Calculated properties

[PBEsol ΔSCF on HSE06 geometries] SiO2 on (110) silicon, mean line of the regular Si atoms inside the amorphous SiO2 in a stack (remark: one small model of the interface; includes this model's interface dipole): Si 2p binding energy relative to the Si valence band maximum, calibrated to one measured line = 103.24 eV
[rev-vdW-DF2] WOBr2* → WOBr* + Br* on W(110) (remark: an earlier saddle may be higher): W–Br distance in the transition state, breaking bond = 3.60 Å, TS imaginary mode frequency with a frozen slab (absolute value) = 23 cm⁻¹, net Bader charge of the adsorbate at the transition state = -1.12 e, ZPE difference between transition state and initial state = 0.00 eV
[r2SCAN ΔSCF on r2SCAN+rVV10 geometries] O(2×2)/Ru(0001) surface with hcp-site O at 1/4 ML coverage, surface Ru atom (bonded to O and 9 Ru, and to C of the adsorbate; 1.1 Å below the adsorbate-free surface's top heavy atom) beside reacted CF2 (split into CF (on Ru) and F (on Ru)), at a coverage of 0.99/nm² (remark: its lab check passed, but had no case like this; other products may be lower): Ru 3d5/2 core-level binding energy relative to E_F (calibrated against one experimental peak) = 280.12 eV, Ru 3d5/2 binding energy shift relative to the substrate peak = 0.12 eV, initial-state contribution to the Ru 3d5/2 core-level shift relative to the substrate peak = 0.14 eV, final-state (screening) contribution to the Ru 3d5/2 binding energy shift from the substrate line = -0.02 eV
[r2SCAN+rVV10] BPSG (Si28B6P4O75 model, Si:B:P = 14:3:2), reaction B-O + NH3 → B-NH2 + H-O of one molecule with one B-O bond, at one 1.37 Å bond picked for a low transition state, with the attacked B bonded to 3 O, and the leaving O to 1 B and 1 Si at an angle of 144° to the bond, at the transition state (remark: the glass is a bond-switching model; other bonds change too; the highest of 3 saddles): distance of the departing oxygen atom from the attacked boron atom = 2.25 Å, distance between the attacked B and the N of the molecule = 1.56 Å, N–H distance (N from the molecule, H the transferred atom) = 1.03 Å, distance between the leaving-group oxygen and the transferring hydrogen = 2.15 Å
[r2SCAN-D4//ωB97X-D3(BJ)] polar dissociation of an isolated NiF(OH) molecule to Ni(OH)⁺ and F⁻ by electron impact (remark: not checked against measurements): thermochemical threshold E_th(0 K) = 10.34 eV
[HSE06 on r2SCAN+rVV10 geometries] free-standing (011) slab of monoclinic (P21/c) Hf0.5Zr0.5O2 with 5 cation layers, alternating Hf and Zr planes, bare surfaces (remark: not checked against measurements): surface formation energy (mean of both faces) = 1.68 J/m2, E_rel (reference: bulk monoclinic P21/c) = 787.9 meV per cation, absolute difference in E_vac between the top and bottom surfaces = 0.42 eV
[r2SCAN+rVV10] β-Si3N4(0001) surface terminated with 6.0 OH nm⁻² and 6.0 NH nm⁻², (2,4-dimethylpentadienyl)(ethylcyclopentadienyl)ruthenium adsorbed, simulation cell cross-section 1.50 nm² (remark: not checked against measurements; the slab has a lower form): molecular adsorption energy (negative if bound) = -1.01 eV
[transition-state theory on rev-vdW-DF2//r2SCAN+rVV10] bare WC(0001), ending in W, reaction [C6H5N]H* + Ru(EtCp)2 → [C6H5N]Ru(EtCp)* + EtCpH (Ru(EtCp)2 = bis(ethylcyclopentadienyl)ruthenium) at a full inhibitor layer of aniline (bound by aniline → C6H6N* + ½ H2; 3.4 per nm²), 0.88 nm² cell, gas at 10 Pa (remark: not checked against measurements; crowded by its periodic images; with estimated vibrations): base-10 logarithm of the unimolecular rate constant from the adsorbed state in s⁻¹ at 250 °C = -3.2
[r2SCAN+rVV10] alpha-cristobalite SiO2 (101) surface, single silanol coverage 4.9 /nm², reaction O-Zr(NMe2)3* + H → O-Zr(NMe2)2* + HNMe2 (ligand's removal by a hydrogen atom; following O-H* + Zr(NMe2)4 → O-Zr(NMe2)3* + HNMe2; the grafted Zr is bonded to one O and one OH of the surface), periodic surface cell, 1.63 nm² (remark: not checked against measurements; a lower path may exist; other bonds change too): E_a,rev (from adsorbed products) = 1.14 eV, effective energy barrier including the desorption step (largest climb from any state to any later state) = 0.62 eV
[DFT-r2SCAN] amorphous In-Ga-Zn oxide (In:Ga:Zn = 3:1:1), Ga atom (bonded to 4 O; 3.75 Å from the defect) at interstitial H (charge +1; as a hydroxyl; nearest metals Zn at 2.4 Å, Zn at 2.4 Å, In at 2.6 Å, Zn at 2.8 Å and Zn at 2.9 Å) (remark: such values missed their lab check; a learned potential made the glass): C_Q (e²qQ/h) of ⁷¹Ga = -24.1 MHz, η (EFG) = 0.88
[DFT-r2SCAN] an N dangling bond (backed by two Si) with added H near the interface of Si3N4 on Si(001), 0.7 Å into the Si from interface 1 (remark: one site in one model; one charge is only metastable; a lower structure may be missing; includes a wider rearrangement of the stack; the same calculation in HSE06 missed its lab check): thermodynamic transition level ε(+2/0) relative to the Si valence band maximum = -0.16 eV
[DFT-r2SCAN] corundum (alumina), Cl(O)–H(i) center, charge 0, C1 symmetry, local vibrational mode: the 2nd highest of 3, a bend or wag of H across its bonds to Al and Al: fractional contribution of the defect's hydrogen atom to the kinetic energy of the mode = 0.93, tilt of the defect H atom's oscillation direction away from the c-axis = 90 deg
[harmonic transition-state theory on RPBE//rev-vdW-DF2] elementary step Ti(CH3)Cl3* + * → Ti(CH3)Cl2* + Cl* on C54-TiSi2(111) with Si termination (remark: a pose that displaces a surface atom is lower): log10 k_b (s⁻¹ per site, unit coverages) at 300 °C = 9.5
[ωB97M-V/SMD//B3LYP-D4] aqueous cleavage of the Si-O bond of C8H24O4Si4 (SMILES C[Si]1(C)O[Si](C)(C)O[Si:1](C)(C)[O:2][Si](C)(C)O1, between its mapped atoms) by OH⁻, with 3 extra explicit water molecules and 1 M etchant, via an associative route (remark: this method missed its lab check; the change with temperature is unreliable): Δ‡G at 80 °C (greatest increase from the reactants or any preceding local minimum) = 94.9 kJ mol⁻¹, log10 of the Eyring rate constant per bond (s⁻¹) at 80 °C and 1 M etchant = -1.2
[RPBE + transition-state theory with a kT/h prefactor] a Si dangling bond (backed by three Si) near the interface of SiO2 on Si0.75Ge0.25(001) strained to Si, 0.8 Å into the Si0.75Ge0.25 from interface 2, total charge 0, reaction: Si• + H2O → Si-OH + H (remark: one path at one site in one model; the bonds that change differ from those named; the released atom ends up bonded, not free; not checked against measurements): zero-point-corrected log10 of the reverse reaction rate in s⁻¹ at 125 °C = 3.7, zero-point-corrected log10 of the reverse reaction rate in s⁻¹ at 400 °C = 7.7
[PBE0-D3(BJ)] gas-phase reaction W(OH)5 → W(OH)4 + OH: R(W-O_LG) in the reactant, LG = leaving group = 1.918 Å, summed Wiberg-Mayer bond order to the departing ligand = 0.88, relaxed stretching force constant of the bond being broken = 345 N/m, Bader charge of the leaving ligand in the reactant = -0.58 e, electronic dissociation energy to unrelaxed fragments = 504 kJ mol⁻¹
[DFT-r2SCAN] cubic Ir3Sn7 (Im-3m), at the r2SCAN equilibrium geometry: ballistic conductance per unit area across the (001) plane = 0.0520 ×10¹⁵ S/m², ballistic conductance per unit area across the (110) plane = 0.0501 ×10¹⁵ S/m², ballistic conductance per unit area across the (111) plane = 0.0504 ×10¹⁵ S/m²
[ωB97M-V//ωB97X-D3(BJ)] gaseous Sn(NCO)3, name: tris(isocyanato)tin (remark: not checked against measurements): adiabatic electron affinity = 4.38 eV
[r2SCAN ΔSCF on r2SCAN+rVV10 geometries] clean (110)-oriented RuAl surface, surface Ru atom (bonded to H, 6 Al and 4 Ru; level with the adsorbate-free surface's top heavy atom; one of 4 alike) beside reacted Si2H6 (split into 2 × SiH (on Ru) and 4 × H (on Ru)), at a coverage of 1.00/nm² (remark: its lab check passed, but had no case like this; its calibration, in a metal, may not carry over; other products may be lower): Ru 3d5/2 core-level binding energy relative to E_F (calibrated against one experimental peak) = 278.63 eV
[HSE06-D3(BJ)//r2SCAN+rVV10] hydroxylated monoclinic HfO2(001), with 7.6 bridging OH per nm², reaction O-H* + GaMe3 → O-GaMe2* + CH4 (first ligand exchange), slab area 1.06 nm² per cell: E_LUMO − E_vac of the slab after reaction, with any gaseous byproduct removed = -1.65 eV
[PBE0-D3(BJ)/SMD//B3LYP-D4 with no outer waters] complexation equilibrium [CeF2(H2O)6]²⁺ + F⁻ ⇌ [CeF3(H2O)5]⁺ + H2O in water (remark: the same calculation in ωB97M-V/SMD missed its lab check; the method's mean absolute error on like measurements is 8.8 log units): base-10 logarithm of the binding constant K at 25 °C = 21.7
[PBEsol on HSE06 geometries] rutile titanium dioxide (P42/mnm), Va(Ti), charge -3, spin 1/2, about C1 symmetry, nucleus: Ti with 6 O at 1.75 to 2.14 Å, 1.98 Å from the atom with the most spin (remark: this charge is never the stable one; the sign means little, as η is near 1): e²qQ/h of ⁴⁷Ti = 23.3 MHz
[r2SCAN+rVV10] Ti(OMe)4 adsorbed on Si(111), with one H on each top Si atom, coverage 0.87 × 10¹⁴ cm⁻², molecular state: adsorbate net charge from Bader analysis = -0.03 e, E_vac(after adsorption) − E_vac(before adsorption) = -0.47 eV
[ωB97M-V/SMD//B3LYP-D4] aqueous-phase reaction of F⁻ with Si(GeH3)2F-H (SiGe cluster model) that breaks the Si-H bond, with 3 extra explicit water molecules and 1 M etchant, via an associative route (remark: this method missed its lab check): ΔE_elec of the reactant complex vs. separated reactants = -30.7 kJ mol⁻¹, electronic energy change on forming the intermediate adduct from the isolated reactants = -66.6 kJ mol⁻¹, TS2 electronic energy referenced to the free reactants (Si-H bond-breaking and H-transfer step) = 42.8 kJ mol⁻¹, electronic energy of the product complex relative to the isolated reactants = -120.8 kJ mol⁻¹
[BEEF-vdW on rescaled rev-vdW-DF2 geometries] Rh(100) with one top-layer Rh atom replaced by N, N displaced from the lattice site after relaxation (remark: the same calculation in rev-vdW-DF2 missed its lab check on pure metals): formation energy of substitutional N at the Rh site relative to NH3(g) − 3/2 H2(g) and Rh(s) = 1.13 eV, segregation energy relative to the equivalent site 3.7 Å below the surface (negative if this site is favored) = -2.52 eV
[rev-vdW-DF2] Br substituting for one Si atom at a depth of 4.5 Å in Si-terminated CoSi2(111) (remark: this method missed its lab check on pure metals; the thin clean slab is slightly more stable with its upper planes slid): ΔE for host + HBr(g) → host with Br replacing one Si + ½ H2(g) + Si(s) = 3.04 eV, segregation energy relative to the equivalent site 6.1 Å below the surface (negative if this site is favored) = -0.02 eV
[scalar-relativistic LDA] an isolated pair of neutral Ag and Sb atoms, lowest electronic state found, relative to the separate atoms (remark: not checked against measurements): interaction energy at a separation of 0.35 Å = 9009.3 eV, interaction energy at a separation of 0.4 Å = 6232.8 eV, interaction energy at a separation of 0.45 Å = 4515.6 eV, interaction energy at a separation of 0.5 Å = 3362.2 eV, interaction energy at a separation of 0.6 Å = 1909.3 eV, interaction energy at a separation of 0.7 Å = 1097.5 eV
[PBEsol on r2SCAN+rVV10 geometries] a shorted capacitor of tetragonal (P4mm) KNbO3 (001) between Al(001) electrodes, 16 cation planes thick, ending in NbO2 below and KO above, fcc Al strained to fit the film, abrupt single-domain model (remark: not checked against measurements; an electrode reconstructed): areal energy difference ΔE/A (polarised up minus polarised down) = 0.01 J/m2
[r2SCAN+rVV10] polar orthorhombic (Pca21) Hf0.5Zr0.5O2 with Sc on 6.25% of the cation sites and compensating vacancies on 1.56% of the O sites, (001) film at -1% biaxial strain, one quasi-random Hf15Zr15Sc2O63 cell, uniform polarization reversal with oxygen crossing the cation planes, through Pbcm: saddle-point volume per cation site = 32.62 Å³, computed E_gap (at the transition state) = 3.77 eV
[DFT-HSE06] H_i point defect near the interface of a-Al2O3 on a-InGa3Zn2O8, within amorphous InGa3Zn2O8, 1.3 Å off interface 2, attached to 1 O in charge state q = +1, to 1 Ga and 1 In in charge state q = -1 (remark: one site in one model; a metastable level; the glass itself may hold the carrier; not converged with the cell's size; its depth differs with its charge; this method missed its lab check): Fermi level above the amorphous InGa3Zn2O8 VBM at which charge states 0 and -1 have equal formation energy = 1.99 eV, CTL (0/-1) depth below the a-InGa3Zn2O8 CBM = 0.87 eV, Fermi level above the amorphous Al2O3 VBM at which charge states 0 and -1 have equal formation energy = 1.61 eV, CTL (0/-1) depth below the a-Al2O3 CBM = 3.83 eV
[DFT-r2SCAN] nickel at the Σ3 (112)[1-10] symmetric tilt grain boundary in fcc copper, solute on the Cu site 2.5 Å away from the interface plane, boundary area of 0.63 nm² per solute atom (remark: this method missed its lab check): dopant or impurity segregation energy, bulk Cu substitutional site as zero (negative if trapped) = 0.05 eV
[scalar-relativistic CCSD(T)] an isolated pair of neutral Ag and La atoms, lowest electronic state found, relative to the separate atoms (remark: not checked against measurements): interaction energy at a separation of 0.6 Å = 1970.0 eV, interaction energy at a separation of 0.7 Å = 1148.4 eV, interaction energy at a separation of 0.8 Å = 714.4 eV, interaction energy at a separation of 0.9 Å = 445.5 eV, interaction energy at a separation of 1 Å = 276.4 eV, interaction energy at a separation of 1.1 Å = 172.9 eV